Simulation summary

Within PBEsol + Landauer transport, Sn at the (10-13)[1-210] symmetric tilt grain boundary in hcp Ru (substituting for Ru, 4.5 solute atoms per nm²) (remark: the same calculation in r2SCAN missed its lab check on pure metals' clean boundaries; may not be converged) is found to have a specific resistance added to the clean boundary's of 0.353 fΩ m², a specific resistance of 0.673 fΩ m², a mean electron reflection probability of 54.1 % and a Landauer conductance per area of 0.8031 ×10¹⁵ S/m².
the reaction Ir(MeCp)(chd)* → Ir(MeCp)* + chd* on Ir(211) precovered with 7.7 NH per nm² (1.82 nm² cell, chd: 1,3-cyclohexadiene) was studied in rev-vdW-DF2 (remark: this method missed its lab check on clean surfaces' barriers; the barrier may be far too high, as the path may not begin at the reactant's lowest pose; a lower path may have been missed; DFT didn't follow the whole path), where its energy of the transition state relative to the gas-phase reactant equals 0.20 eV.
A phosphorus substitutional on bismuth in orthorhombic SBT (space group Cmc2₁) was studied in HSE06 (remark: the host's gap is unsure), where its transition level above valence band (+2/0) equals 2.91 eV and its transition level below conduction band (+2/0) equals 0.85 eV.
a shorted MIM structure with rhodium-terminated RhAl(001) plates and a (001)-oriented P4mm PbZr₀.₅Ti₀.₅O₃ insulator (17 cation planes thick, ending in (Zr,Ti)O2, ordered alloy, CsCl-type RhAl strained to fit the film, abrupt single-domain model, planes counted from the interface that the polarization points away from) was studied in r2SCAN+rVV10 (remark: not checked against measurements; the electrode is strained by up to 5.2%), where its mean cation Bader charge in cation plane 13 equals 2.46 e, its mean cation Bader charge in cation plane 14 equals 1.40 e, its mean cation Bader charge in cation plane 15 equals 2.46 e, its mean cation Bader charge in cation plane 16 equals 1.40 e and its mean cation Bader charge in cation plane 17 equals 2.18 e.
the abstraction by NH₂ in the gas phase, Al(CH₃CH(CH₃)O)(CH₃)₂ + NH₂ → Al(CH₃CH(CH₂)O)(CH₃)₂ + NH₃ was studied in ωB97X-D3(BJ), where its C-H distance (reacting bond in the first reactant) equals 1.10 Å, its C-H Mayer bond order (reacting bond in the first reactant) equals 0.97, its Hirshfeld charge on the Al in the first reactant equals 0.61 e and its Hirshfeld charge on the C at the reaction site in the first reactant equals -0.12 e.
Within rev-vdW-DF2, Al(C₂H₅)F₂* → Al(C₂H₅)F* + F* on the Al-terminated Ni₂Al₃(101̄1) surface is found to have a Al-F distance in the transition state (breaking bond) of 3.31 Å, a magnitude of the transition state's imaginary frequency (rigid slab) of 38 cm-1, a net Bader charge on the adsorbate in the transition state of -1.54 e and a zero-point correction to the forward barrier of -0.02 eV.
An yttrium substitutional on calcium in calcium difluoride (space group Fm3̄m) (spin magnetic moments of 0 and 1 μB in charge states +1 and 0, respectively) was studied in HISS (remark: one charge is never the lowest (negative U); such values missed their lab check), where its vertical photoionization energy (electron release from charge 0) equals 2.55 eV and its vertical emission energy if radiative (hole capture at charge 0) equals 8.05 eV.
Within r2SCAN+rVV10, a molybdenum interstitial defect in ordered Ga₀.₅Al₀.₅Sb (space group P4̄m2) (ordered phase of the alloy) (remark: the spin is unsure; a lower state may be missing) is found to have a unpaired electrons (charge +2) of 2, a unpaired electrons (charge +1) of 1, a unpaired electrons (charge 0) of 0.0, a local moment on the Mo atom (charge +2, in its PAW sphere) of 1.43 μB and a local moment on the Mo atom (charge +1, in its PAW sphere) of 0.69 μB.